First-principles data

TiP2Se6 [R3] was studied in r2SCAN+rVV10, where its total magnetic moment per atom equals 0.00 μB per atom.
ZrNb6In [R-3m] was studied in r2SCAN+rVV10, where its total magnetic moment per atom equals 0.00 μB per atom.